First-principles data

formula, symmetry, theory, DOS within ~0.2 eV of EF [states/eV per atom]
Ca3Cu2, "P-3m1, #164", LDA, 0.859